| crystal | space group | system | functional | result |
|---|---|---|---|---|
| FeAsTe | P21/c | -1% uniaxial strain along [010] | HISS | lowest ω_opt(Γ) (< 0 if imaginary) 111.0 cm-1 |
| TiVW2N4 | No. 25 | - | r²SCAN | ρ 11.25 g cm⁻³; ⟨d_NN⟩ 2.124 angstrom; lattice constant a 2.774 angstrom; lattice parameter b 2.841 angstrom; unit-cell parameter c 9.790 angstrom; V-site bond length averaged over the 6 nearest neighbours 2.129 angstrom |